According to r2SCAN shifted to the HSE06 gap, Tl4NpO5 (I4/m) has a long-wavelength index of refraction of 2.48, an electronic dielectric constant of 6.16, a n at 589 nm of 2.65, an optical anisotropy Δn in the long-wavelength limit of 0.027, a Δn(589 nm) of 0.033 and an energy at which direct absorption first reaches 1 per micrometre of 3.09 eV. At the r2SCAN level, AlGe₃Ir₄La₂ (P4̄m2) shows a per-atom electron population of the occupied La(5d) states of 2.1, a mean energy of the filled lanthanum 5d states measured from the Fermi level of -2.93 eV, a per-atom electron population of the occupied La(4f) states of 0.2, a mean energy of the filled lanthanum 4f states measured from the Fermi level of -2.06 eV, a per-atom electron population of the occupied Ir(5d) states of 8.1 and a mean energy of the filled iridium 5d states measured from the Fermi level of -2.97 eV. According to r2SCAN, Al₈Mn₄Pr (I4/mmm) has a shear modulus of elasticity of 76.1 GPa, an elastic modulus (E) of 179 GPa, a Poisson's ratio of 0.17, a crystallographic density Dx of 4.61 g/cc, an inverse volume compressibility of 91.1 GPa and a universal anisotropy index (5G_V/GR + KV/KR − 6) of 0.15. At the r2SCAN level, AgMg₂Sc₂ (I4/mmm) shows a colour parameter L* of 79, a CIE 1976 a* coordinate of 3, a b* coordinate in CIELAB colour space of 14 and a metric chroma C*ab of 14. According to r2SCAN+rVV10, In₂STe₃Zn (P1) has an effective mass of holes at an angle of 20° to [11̄0] of 0.27 m0, a valence-band hole effective mass at an angle of 19° to c of 0.66 m0 and an effective mass of holes at an angle of 26° to [111̄] of 2.4 m0. According to r2SCAN, AlCu₄In₃Se₈ (P1) has a compression modulus of 64 GPa. At the r2SCAN level, Ge₃La₅Ni (P6₃/mcm) shows an unscreened Drude plasma energy of 1.84 eV, a lowest of the three principal unscreened plasma energies of 1.54 eV, a lowest bulk plasmon energy of 8.98 eV, an absorptance averaged over the solar spectrum in the opaque limit of 48 %, a visible light transmission (VLT) through a 10 nm film of 24 % and an energy width ΔE of the hyperbolic window of 0.00 eV. According to r2SCAN+U+rVV10, Br₈FeNa₃Tl₃ (C2/m) has a separation of the two highest valence bands in the VBM spin channel of 0.13 eV. According to r2SCAN, LaPd4Ge (Cmmm) (remark: metallic, and in good metals electrons carry most of the heat) has a Pugh's ratio B/G of 3.68, a longitudinal sound velocity vL of 4.38 km s⁻¹, a S-wave velocity VS of 1.95 km s⁻¹, a vm of 2.20 km s⁻¹, a Debye temperature (ΘD) of 250 K and a κL,min of 0.67 W/mK. According to r2SCAN+U, BaCoWO6 (C2) has a density-of-states mass of conduction electrons of 13 m0, an effective density of states in the conduction band at 300 K of 1.2e+21 cm⁻³, a spacing of the two lowest conduction bands in the spin channel of the CBM of 0.02 eV, a hole eff. mass of 5.2 m0, a hole density-of-states effective mass of 4.2 m0 and a Nv at 300 K of 2.1e+20 cm⁻³. At the r2SCAN shifted to the HSE06 gap level, RbCuMnSe2 (I-4m2) shows a theoretical absorption edge offset above Eg of 0.13 eV, an energy at which direct absorption first reaches 10 per micrometre of 3.16 eV, a 589 nm absorption coefficient due to k-conserving transitions of 0.00 per μm and a maximum theoretical PV efficiency for a 0.5-micrometer-thick absorber (direct absorption only) of 8.7 %. According to r2SCAN+rVV10, C14H8N2O9Ru3 (P-1) has a per-atom electron population of the occupied N(2p) states of 3.3, a DOS-weighted average of E − E_VBM over occupied N 2p states of -5.38 eV, a per-atom electron population of the occupied H(1s) states of 0.7, a DOS-weighted average of E − E_VBM over occupied H 1s states of -5.46 eV, a per-atom electron population of the occupied Ru(4d) states of 7.0 and a DOS-weighted average of E − E_VBM over occupied Ru 4d states of -2.91 eV.